Computed values

Task: estimate the HSE06 result for Ta2VCo2Ni [C2/m].
Answer: enthalpy of formation -0.01 eV atom⁻¹

Q: What does r²SCAN give for ZrGaSi2 [I4/mmm]?
A: The enthalpy of formation is -0.25 eV atom⁻¹.

Task: estimate the PBEsol result for MoGeSi [C2/c].
Answer: enthalpy of formation -0.31 eV atom⁻¹

Q: What does optB88-vdW give for Ru3Ir2Ag [P3m1]?
A: The enthalpy of formation is 0.13 eV atom⁻¹.

Task: estimate the r2SCAN+rVV10 result for Na2PbSnCl6 [R3].
Answer: enthalpy of formation -1.63 eV atom⁻¹

Task: estimate the r²SCAN result for Sr₂In [I4/mmm].
Answer: enthalpy of formation -0.39 eV atom⁻¹

Q: What does rev-vdW-DF2 give for Pd₆Te₃Se [R3]?
A: The enthalpy of formation is -0.32 eV atom⁻¹.

Task: estimate the r2SCAN+D3(BJ) result for AlInSe₄ [C2/m].
Answer: enthalpy of formation -0.61 eV atom⁻¹

Task: estimate the BEEF-vdW result for Pb₃SnS₄ [C2/m].
Answer: enthalpy of formation -0.60 eV atom⁻¹

Task: estimate the HSE06 result for Mg₆In₂N [Fm3̄m].
Answer: enthalpy of formation -0.24 eV atom⁻¹

Q: What does PBEsol give for Sr₂TlTaO₆ [C2/m]?
A: The enthalpy of formation is -2.53 eV atom⁻¹.

Q: What does r²SCAN give for BaIn₅ [P6/mmm]?
A: The enthalpy of formation is -0.35 eV atom⁻¹.

Q: What does vdW-DF-cx give for FeCu₃Si₆N₆ [P3̄1m] (remark: doubtful: it includes the strain energy of another functional's geometry)?
A: The enthalpy of formation is 0.68 eV atom⁻¹.

Task: estimate the RPA@PBEsol result for L21 MnRh₂Al (remark: doubtful: it includes the strain energy of another functional's geometry).
Answer: enthalpy of formation -0.75 eV atom⁻¹

Task: estimate the r2SCAN+rVV10 result for Pb₂SSe [I4̄2d].
Answer: enthalpy of formation -0.40 eV atom⁻¹

Q: What does optB86b-vdW give for Ba₄Y₃BiO₁₀ [P1] (remark: doubtful: it includes the strain energy of another functional's geometry)?
A: The enthalpy of formation is -2.94 eV atom⁻¹.